DFT results

reduced-density amorphous InGaZnO4 (ρ = 5.24 g cm⁻³), H atom (neighbours Ga at 1.63 Å (which has 3 O), Zn at 1.76 Å (3 O); nearest O at 2.65 and 2.70 Å) at an O vacancy holding one H (charge -1; as H on metal; the missing O was bonded to 1 In, 1 Ga and 1 Zn; nearest metals Zn at 1.6 Å, Ga at 2.1 Å, In at 2.7 Å, In at 3.6 Å and In at 3.7 Å); r2SCAN meta-GGA (remark: such values missed their lab check, which had only other elements; a learned potential made the glass; metals trap two of the electrons, and in HSE06 such forms are almost never as stable as charge +1; includes a lasting rearrangement of the glass); ²H quadrupolar coupling constant (C_Q) 0.094 MHz; η_Q 0.03